Calculated properties

NiCu2Sn4 [C2/m, No. 12] by r²SCAN → Ni 3d partial density of states at the Fermi level per eV per Ni atom 0.38, Cu 3d partial density of states at the Fermi level per eV per Cu atom 0.093, Sn 5s partial density of states at the Fermi level per eV per Sn atom 0.092, Sn 5p partial density of states at the Fermi level per eV per Sn atom 0.29
NaSr3SbO6 [R-3c, No. 167] by r²SCAN → elastic tensor component C11 174 GPa, elastic tensor component C12 71.4 GPa, elastic tensor component C13 50.9 GPa, elastic tensor component C33 195 GPa, elastic tensor component C44 57.3 GPa, elastic tensor component C14 -0.3 GPa
Nb2FeSi3 [P63/mmc] by r²SCAN → imaginary part of the interband dielectric function at 3 eV 23, imaginary part of the interband dielectric function at 5 eV 12
YScPd2 [P4/mmm] by r²SCAN → reflectance at 450 nm 29 %, reflectance at 550 nm 42 %, reflectance at 633 nm 59 %, reflectance at 650 nm 61 %
Ta2Mn3Fe [P6_3/mmc, No. 194] by r²SCAN → G 113 GPa, Young modulus 277 GPa, Poisson's ratio 0.22, mass per unit volume 11.9 g/cm³, bulk modulus of elasticity 167 GPa, universal elastic anisotropy index 0.01
CuMgPdO4 [Imma] by r²SCAN → electron DOS effective mass 0.62 m_0, electron effective density of states (Nc) at room temperature 1.2e+19 per cm³, energy difference from the first conduction band to the next with the same spin 0.10 eV, hole eff. mass 5.3 m_0, valence band DOS mass 7.2 m_0, effective DOS N_v (T = 300 K) 4.8e+20 per cm³
Fe2IrPt2 [Immm] by r²SCAN → Fe 3d partial density of states at the Fermi level per eV per Fe atom 0.65, Ir 5d partial density of states at the Fermi level per eV per Ir atom 0.45, Pt 5d partial density of states at the Fermi level per eV per Pt atom 0.39
Sc3HfIr4 [I4/mmm, No. 139] by r²SCAN → V/N 16.9 Å^3/atom